Computed values

Within GGA-PBEsol, InSn<sub>3</sub> in I4/mmm is found to have a cell volume per atom of 26.2 A^3/atom.
Within WC, SnGe<sub>5</sub>Si<sub>2</sub> in R3m is found to have a cell volume per atom of 24.1 A^3/atom.
wurtzite SiGe in P63mc (+1.2% shear strain between [11-20] and [0001]) was studied in HSE, where its theoretical E<sub>g</sub> (direct) equals 1.060 eV, its elastic strain energy equals 0.489 meV atom⁻¹ and its stress in shear equals 0.611 GPa.
Within r²SCAN+D3(BJ), CsZnSbBr<sub>4</sub>Cl<sub>2</sub> in C2 is found to have a cell volume per atom of 35.9 A^3/atom.